Simulation summary

single Ru adatom on monolayer h-BN under 3% of biaxial tension / rev-vdW-DF2 (remark: the same calculation in r2SCAN+rVV10 missed its lab check on metal adatoms) / adatom binding energy relative to the free atom (negative = bound): -1.462 eV
clean (2 × 1) Si(001) surface, band of the Ge-H stretch of GeH3 bonded to Si (the higher in wavenumber of 2 such; one mode per cell) at the reacting site after the step GeH4(g) → GeH3* + H* (at the two atoms of one dimer (bare Si and bare Sn)), 2.4 nm² surface cell / r2SCAN+rVV10 (remark: the product may have lower forms) / average length of the bonds undergoing the stretching vibration: 1.529 Å / k_∥ (Cartesian, interatomic, along the bond): 15.7 eV/Å²
V_O–N complex near the a-Al2O3/a-InGa3Zn2O8 interface, depth in a-InGa3Zn2O8 = 1.1 Å, relative to interface 1 / DFT (r2SCAN) (remark: one site in one model; shallow levels aren't counted; the passivant doesn't stay bonded at the defect; includes a wider rearrangement of the stack; a more oxidized form may be more stable; its depth differs with its charge) / preferred charge state for a Fermi level at the valence band top of amorphous InGa3Zn2O8: 5 e
a-InGaO (In:Ga = 1:5), O atom (bonded to 3 Ga; to 1 In and 3 Ga without the defect; 3.93 Å from the defect) at an O vacancy (charge 0; the missing O was bonded to 1 In and 2 Ga; nearest metals In at 1.4 Å, Ga at 1.5 Å, Ga at 2.5 Å, In at 3.4 Å and Ga at 3.6 Å) / LAK on r2SCAN geometries (remark: such values missed their lab check; a learned potential made the glass) / ¹⁷O quadrupolar coupling constant C_Q: 5.39 MHz
[Al(C6H15NO3)(H2O)5]³⁺(aq), octahedral, singlet, ligand bound by 1 alcohol O, protonated at alcohol O ×2 and amine N; ligand, in any protonation state: triethanolamine / ωB97M-V/SMD//B3LYP-D4 with 12 explicit outer waters / total IAO charge on the outer water molecules: 0.64 e
surface reaction CCHCHCHCCC_ads → CCHCHCHC_ads + C2_ads at the Al/Ru-terminated (110) surface of RuAl / harmonic transition-state theory on rev-vdW-DF2 (remark: this method missed its lab check on barriers) / log10 k_fwd (s⁻¹) at 200 °C: 6.4 / log10 k_fwd (s⁻¹) at 300 °C: 7.5 / log10 k_fwd (s⁻¹) at 400 °C: 8.4 / log10 of the reverse reaction rate per site in s⁻¹ at unit coverages and 300 °C: 4.9
a-InZnO (In:Zn = 5:1), In atom (bonded to 6 O; to 5 O without the defect; 2.47 Å from the defect) at interstitial H (charge -1; as a hydroxyl; nearest metals In at 2.5 Å, In at 2.5 Å, In at 2.6 Å, In at 2.9 Å and In at 2.9 Å) / DFT (r2SCAN) (remark: not checked against measurements; a learned potential made the glass; the structure isn't a minimum in HSE06; it may ionize in a larger cell; metals trap two of the electrons, and in HSE06 such forms are almost never as stable as charge +1; includes a lasting rearrangement of the glass; without the cell's charged background, about 0.2 eV higher per unit of positive charge; with the core hole its sign may differ) / initial-state ΔBE(In 1s) vs. the In mean in the defect-free film: 0.32 eV / change in the atom's initial-state In 1s binding energy on introducing the defect: 0.13 eV
α-cristobalite SiO2(101) surface with 4.9 single silanol groups per nm², F atom (in ClF2; bonded to Cl; F-Cl 1.77 Å) of reacted ClF3 (split into ClF2HO (with OH from the slab, with no bond to the surface) and F (on Si)), θ = 0.61 nm⁻² / PBEsol ΔSCF on r2SCAN+rVV10 geometries (remark: not checked against measurements; other products may be lower) / ΔBE F 1s vs. gaseous ClF3 reference averaged over 3 F atoms bonded to Cl: -3.31 eV
bare monoclinic ZrO2(-111), reaction SiH(NMe2)3 → SiH(NMe2)2* + NMe2* (dissociative adsorption), cell area 1.33 nm² / r2SCAN+rVV10 (remark: not checked against measurements) / pre-reaction adsorption energy (negative = energetically favorable): -1.81 eV / reaction energy ΔE_r with respect to the isolated reactants: -1.98 eV / reaction energy referenced to the separated reactants, for the most favorable site found: -2.33 eV
layered hexagonal phase of BeO with a zinc cation fraction of 25%, constrained to stay flat, 0 GPa, Be36Zn12O48 quasirandom supercell, single configuration / r2SCAN+rVV10 (remark: the same calculation in HSE06 missed its lab check) / computed energy band gap (counting any defect levels): 4.0 eV
the reaction H2O* → OH* + H* on Ir(100) / harmonic transition-state theory on rev-vdW-DF2 (remark: this method missed its lab check on barriers) / log10 k_fwd (s⁻¹) at 200 °C: 6.1 / log10 k_fwd (s⁻¹) at 300 °C: 7.1 / log10 k_fwd (s⁻¹) at 400 °C: 7.8 / log10 of the reverse reaction rate per site in s⁻¹ at unit coverages and 300 °C: 3.8 / log10 γ at 300 °C, γ = reaction probability per gas-surface collision: -3.3
aqueous [Ti(C6H5O)(OH)(H2O)4]²⁺ ion, octahedral, singlet, ligand bound by 1 phenolic O; ligand, in any protonation state: phenolate / B3LYP-D4/C-PCM with 12 explicit outer waters / mean bond length from Ti to the ligand's phenolic O: 1.815 Å / average Ti–OH bond length: 1.778 Å / mean Ti–O(H2O) bond length: 2.082 Å / no. of H-bonds donated to outer H₂O: 9 / number of H-bonds accepted by the solute from the outer waters: 1
amorphous In-Zn oxide (In:Zn = 1:5), In atom (with a share of the trapped electrons; neighbours O at 2.16, 2.18, 2.18 and 2.29 Å; nearest metal Zn at 2.65 Å; 2.1 Å from the defect) at an O vacancy holding one H (charge -1; as H on metal; the missing O was bonded to 1 In and 3 Zn; nearest metals Zn at 1.6 Å, Zn at 1.9 Å, In at 2.1 Å, Zn at 2.5 Å and Zn at 3.1 Å) / LAK ΔSCF on r2SCAN geometries (remark: not checked against measurements; a learned potential made the glass; it may ionize in a larger cell; metals trap two of the electrons, and in HSE06 such forms are almost never as stable as charge +1; without the cell's charged background, about 0.2 eV higher per unit of positive charge) / In 3d binding energy relative to the average for indium in the defect-free film: -0.66 eV
a-InGaO (In:Ga = 2:1), O atom (neighbours Ga at 1.99 Å (which has 5 O), In at 2.09 Å (4 O), In at 2.15 Å (5 O), In at 2.65 Å (6 O)), quenched sample #4, defects: none, rearranged to lower energy, broadening: 1 eV, energy calibration: measured ZnO peak / LAK with a full core hole on r2SCAN geometries (remark: not checked against measurements; a learned potential made the glass) / oxygen K-edge photoabsorption cross section at peak 1 of 3: 0.66 Mb / σ_abs at O K-edge peak 2 of 3: 0.63 Mb / O K-edge XANES peak cross-section (peak 3 of 3): 0.79 Mb
gas-phase dissociative electron attachment e⁻ + TiCl2(OMe)2 → TiCl(OMe)2 + Cl⁻ / CCSD(T)//ωB97X-D3(BJ) (remark: not checked against measurements; some of this molecule's thresholds have a large triples correction) / 0 K thermochemical threshold energy: 0.71 eV
argutite (GeO2), pair made of a F-on-O substitution and a vacancy on the O sublattice, charge 0, spin 1/2, about C2v symmetry, nucleus: F with 1 Ge at 1.82 Å, part of the defect, 2.18 Å from the atom with the most spin / r2SCAN on HSE06 geometries (remark: in a test radical the isotropic part was over 25% off the all-electron value) / Fermi contact hyperfine constant for ¹⁹F: 1.72 MHz / ¹⁹F dipolar hyperfine coupling T (A∥ = A_iso + 2T): 56.0 MHz
gaseous V(OMe)4, name: tetramethoxovanadium / G0W0@ωB97X-D3(BJ)//ωB97X-D3(BJ) (remark: not checked against measurements) / E_B of occupied level 13 (numbered from the HOMO, degenerate levels grouped): 15.5 eV / E_B of occupied level 14 (numbered from the HOMO, degenerate levels grouped): 15.8 eV / E_B of occupied level 15 (numbered from the HOMO, degenerate levels grouped): 21.9 eV / E_B of occupied level 16 (numbered from the HOMO, degenerate levels grouped): 30.1 eV
diamond-cubic Ge (space group Fd-3m), Cd on Ge's site, at the measured lattice, charge 0, spin 1, about C3v symmetry, nucleus: Ge with 4 Ge at 2.45 Å, 6.12 Å from the atom with the most spin, mean of 6 alike / DD-PBE0 on HSE06 geometries (remark: probably depends on the cell's size; sensitive to the k-mesh) / atomic spin population (Voronoi partitioning): 0.017 electrons
amorphous In-Ga-Zn-O (In:Ga:Zn = 1:3:6), Zn atom (neighbours O at 1.93, 2.07 and 2.17 Å; H at 1.59 Å; nearest metal Ga at 2.72 Å; 1.59 Å from the defect) at an O vacancy with one H 2.3 Å away (charge 0; as H on metal; the missing O was bonded to 1 Ga and 2 Zn; the metals nearest to the vacant site are Ga at 1.7 Å, Zn at 1.8 Å, Zn at 2.2 Å, Zn at 2.6 Å and Ga at 3.2 Å) / LAK on r2SCAN geometries (remark: a learned potential made the glass; this form is never the stable one in HSE06) / spin-up minus spin-down s-electron count in the atomic PAW sphere: -0.008 electrons / n_p↑ − n_p↓ within the atomic PAW sphere: 0.016 electrons / d-projected spin population within the atomic PAW sphere: 0.030 electrons
Si4O5N2 on Si(001), N dangling bond (backed by two Si) with added F (charge 0; 5.0 Å into the amorphous Si4O5N2 from the interface; nearest its centre are N at 0.7 Å, F at 0.7 Å and Si at 2.1 Å) in a stack / PBEsol on HSE06 geometries (remark: atoms' shifts narrowly missed their lab check; one small model of the interface) / defect-induced initial-state ΔE_B(N 1s) for one atom at a distance of 0.7 Å from the defect center: 1.95 eV / defect-induced initial-state Si 2p binding-energy shift averaged over 2 atoms 2.1 Å from the defect center: 0.13 eV / defect-induced initial-state ΔE_B(O 1s) for one atom at a distance of 2.8 Å from the defect center: 0.11 eV / defect-induced initial-state ΔE_B(N 1s) for one atom at a distance of 2.8 Å from the defect center: 0.01 eV / defect-induced initial-state ΔE_B(O 1s) for one atom at a distance of 3.0 Å from the defect center: 0.04 eV / defect-induced initial-state ΔE_B(O 1s) for one atom at a distance of 3.1 Å from the defect center: 0.09 eV
bare (110) face of AlAs, reaction H2S(g) → SH* + H* (dissociative adsorption; SH goes to the Al atom and H to the As atom) at two bonded surface atoms (bare Al and bare As), cell area 1.36 nm² / RPBE//r2SCAN+rVV10 (remark: not checked against measurements) / pre-reaction adsorption energy (negative = energetically favorable): -0.49 eV / reaction energy ΔE_r with respect to the isolated reactants: -0.70 eV
reconstructed amorphous Al2O3 with F, one impact of a neutral 25 eV H atom, normal incidence, b(F) = 1.32 Å and b(Al) = 1.45 Å, with F 0.7 Å above and Al 0.5 Å below the top, T_s = 0 K / r2SCAN molecular dynamics (remark: one trajectory, not a mean; a learned potential made the glass) / max. recoil energy (target F atoms): 0.03 eV
dysprosium oxide Dy2O3 (space group Ia-3), P-on-O substitution / r2SCAN with HSE06 band edges (remark: a further charge may be stable; this method missed its lab check) / upper limit of the stable charge-state range: 7 e
In–As bond-breaking reaction of the InAs model cluster In(OH)2(H2O)-AsH2 with AcOH in water, with 3 extra explicit water molecules and 1 M etchant, route where the new group first attaches to the metal / ωB97M-V/SMD//B3LYP-D4 (remark: this method missed its lab check; includes the metal's uptake of water; the metal may hold too few waters) / reactant-complex free energy at 25 °C, referenced to the free reactants: -23.0 kJ mol⁻¹ / Gibbs free energy change at 25 °C from the separated reactants to transition state 1 (In-O bond-forming step): -11.8 kJ mol⁻¹ / Gibbs free energy of TS3 (In-As bond cleavage) relative to the separated reactants at 25 °C: 10.1 kJ mol⁻¹